Computed values

Q: What does r2SCAN+rVV10 give for the reaction O-InMe2* + H2O + H2O → O-InMe(OH)* + CH4 + H2O (co-reactant's ligand exchange; following O-H* + InMe3 → O-InMe2* + CH4; the grafted In is bonded to one O and one OH of the surface) on α-cristobalite SiO2(101) terminated by 4.9 non-geminal single silanol groups per nm² (surface supercell of 1.63 nm²) (remark: this method missed its lab check on barriers)?
A: The activation barrier relative to the adsorbed state is 1.19 eV, the ΔETS with reactants at infinite separation as reference is -0.22 eV, the reverse barrier height with respect to the products in their adsorbed state is 1.83 eV and the overall activation energy, largest rise from any state to a later one, with desorption included is 1.26 eV.